Calculated properties

Q: What does SevenNet-l3i5 (machine-learned potential) give for ZnLi$_{2}$GeS$_{4}$ [I-42m] (remark: without LO-TO splitting)?
A: The top optical phonon is 388 cm⁻¹.